Simulation summary

monoclinic PbZn3TeS3 (Pm) / HSE06 / volume: 24.7 Å³ per atom
vacancy-ordered double perovskite cesium hafnium bromide / GW (G₀W₀@r2SCAN) / calculated minimum vertical band gap: 5.819 eV
monoclinic Ba2Y2O5 (C2/m) / LDA / electron effective mass m*: 0.65 m0
rhombohedral Zr2VGa3 (R-3m) / WC / density of states within about 0.2 eV of the Fermi energy: 0.863 states/eV per atom / near-EF spin polarization: -4.30 % / maximum site-projected spin moment: 0.374 μ_B
tetragonal LaIrGa3 (I4mm) / MACE-MPA-0 (machine-learned potential) / formation energy: -0.68 eV/atom
Cr3Ge (Pm-3n), -2% biaxial strain in the (001) plane / PBEsol / lowest zone-center optical phonon frequency (negative if imaginary): 158.4 cm-1
1T-SnSe2 (P-3m1), +4.5% uniaxial strain along [11-20], other dimensions held / r2SCAN+D3(BJ) / ⟨dNN⟩: 2.698 Å / minimum distance from Sn to its nearest neighbors: 2.698 Å / longest Sn–neighbour distance in the first coordination sphere: 2.759 Å
trigonal Ge2BO3Br (P321) / PBEsol (remark: doubtful) / electron effective mass m*: 1.08 m0